compound; symmetry; case; method; result
Ba₂Ag₄Bi₃Sb; C222; Pb atom occupying a Bi lattice site (5-fold site), substituted fraction x = 1/9; r²SCAN; substitution energy E_sub 0.53 eV
ordered Mg₀.₆Cd₀.₂Hg₀.₂Se₀.₂Te₀.₈; Cm; -; MACE-MPA-0+D3(BJ) (machine-learned potential); heat of formation -0.62 eV per atom